First-principles data

Mn_In in cubic In2O3 (ground-state structure at each charge state q) was studied in hybrid DFT (HSE06) (remark: the supercell may bias an open shell's anisotropy; not checked against measurements), where its min. slope of formation energy vs. (001) biaxial tensile strain across orientational variants of the defect, charge 0 equals 52 meV/%, its maximum dE_f/dε over defect orientations for biaxial tensile strain in the (001) plane, charge state 0 equals 71 meV/%, its strain derivative of the defect formation energy for uniaxial stress along [110] (tensile strain positive), charge state 0, minimum over defect orientations equals -26 meV/% and its rate of change of the formation energy with uniaxial-stress tensile strain along [110], q = 0, highest value over orientations equals 72 meV/%.